According to DFT-PBEsol, P incorporated on the N sublattice (P_N) (site 2 of 2) in InN3Zr4 [P63/mmc, No. 194] (1 in 18) has a ΔE_sub of 2.48 eV.
According to DFT-HSE06, a (001)-cut slab of O3Pb2 (about 9 Å thick, with Si for the outermost Pb) has a calculated lowest direct band-gap energy E_dir of 0.850 eV.